When SrLaAgTe3 (Pnma) is calculated with r²SCAN+rVV10, the V_zz(La) is -2.90 ×10²¹ V/m², the asymmetry parameter of the electric field gradient at La is 0.74, the magnitude of the La quadrupole coupling constant is 14.4 MHz and the La NQR frequency ν_NQR (highest line) is 2.91 MHz.
When MnSe (P4/nmm) is calculated with r²SCAN+rVV10, the ∂E_g/∂p is -159 meV/GPa, the calculated band gap volume deformation potential is 3.11 eV, the calculated volume deformation potential of the minimum direct band gap is 3.55 eV, the volume dependence of the magnetic moment, ∂ln m/∂ln V is 0.06 and the modulus of hydrostatic compression is 19.5 GPa.
When CrTiAsO6 (P-31c) is calculated with r²SCAN+U, the magnitude of the Ti quadrupole coupling constant is 19.7 MHz, the Ti NQR frequency ν_NQR (highest line) is 4.22 MHz, the V_zz(As) is 0.45 ×10²¹ V/m², the asymmetry parameter of the electric field gradient at As is 0.01, the magnitude of the As quadrupole coupling constant is 3.38 MHz and the As NQR frequency ν_NQR (highest line) is 1.69 MHz.
When CaIn2As2O7 (#155) is calculated with r²SCAN, the average atomic basin volume of calcium from Bader analysis is 13.1 Å³, the average atomic basin volume of indium from Bader analysis is 15.0 Å³, the average atomic basin volume of arsenic from Bader analysis is 20.8 Å³ and the average atomic basin volume of oxygen from Bader analysis is 17.4 Å³.
When Sc5Pt (C2/m) is calculated with r²SCAN, the DOS at E_F with SOC is 0.80 per eV per atom and the cohesive energy with SOC is 4.63 eV per atom.
When H2TeCl6 (#15) is calculated with r²SCAN+rVV10, the average atomic basin volume of hydrogen from Bader analysis is 4.3 Å³, the average atomic basin volume of tellurium from Bader analysis is 17.8 Å³ and the average atomic basin volume of chlorine from Bader analysis is 31.9 Å³.
When CaBe2Ge2-type ThCo2P2 is calculated with r²SCAN, the formation energy is -1.04 eV per atom.
In the lab, Ba0.5Sr0.5TiO3 (alloy, Pm-3m) shows an optical gap of 3.05 eV (film, spin-coated at 5500 rpm on Si(100), annealed 850 C, reflectance Tauc plot). We ran r²SCAN on BaSrTi2O6 (#107) and found that its non-SOC r2SCAN band gap is 2.26 eV.